Computed values

Crystal & Space group & Case & observed & Theory & Result \\
\hline
CuAl2 & P-3m1 & neutral Al monovacancy (V_Al), supercell of 27 atoms & - & r²SCAN & mean outward shift of the defect site's first shell of neighbours -0.021 Å; largest shift of a host atom 0.042 Å \\
ilmenite-type sodium metaniobate & R-3 & - & NaNbO3 (Pbcm): band gap = 3.4 eV (approximate typical value) & HSEsol & calculated band gap 5.58 eV \\